Computed values

At the RPBE on rescaled rev-vdW-DF2 geometries level, Hf in place of one Nb atom 2.2 Å below the Nb(110) surface (remark: the same calculation in rev-vdW-DF2 missed its lab check on pure metals) shows a Hf_Nb defect formation energy with chemical potentials from solid Hf and solid Nb of 0.27 eV and a ΔE_seg (this site minus the equivalent site at 4.6 Å depth) of 0.01 eV.